Ca2Mg2As2O [I4/mmm] by HSE06 + SOC -> intrinsic a-axis conductivity per unit relaxation time (σa/τ) at T = 900 K 0.00036 ×10¹⁸ per Ω m s, c-axis electrical conductivity per relaxation time σ/τ of the undoped material at 900 K 5e-05 ×10¹⁸ per Ω m s
Cs2In3 [I4/mmm] by HSE06 + SOC -> σ/τ (undoped, 300 K) 0.21 ×10¹⁸ per Ω m s, σ/τ (undoped, 600 K) 1.9 ×10¹⁸ per Ω m s, σ/τ (undoped, 900 K) 4.6 ×10¹⁸ per Ω m s